Calculated properties

Calculations on ThCuPO [P4/nmm] with DFT (PBEsol) yield a reflectivity R(λ = 589 nm) of 43.35 %, a real part of the complex refractive index at 589 nm of 4.378, an optical extinction coefficient at a wavelength of 589 nm of 1.411, a real part of the complex refractive index at 193 nm of 2.541 and an optical extinction coefficient at a wavelength of 193 nm of 2.222. With PBEsol+DMFT, we obtain for GaMn$_4$C$_2$As [P$\bar{6}$m2, #187] (at 3 GPa) a maximum dynamically screened moment of a d shell in the paramagnetic state of 1.564 Bohr magnetons, a largest instantaneous d-shell moment m$_{inst}$ of 2.408 Bohr magnetons and a m*/m$_{band}$ of 3.679. Calculations on MgLi2TiS4 [I-42m] with DFT (PBEsol) yield an electron effective mass m* of 1.13 mₑ. Calculations on VPd4Au3 [Fmmm] with DFT (PBEsol) yield an E$_{form}$ of -0.2 eV/atom.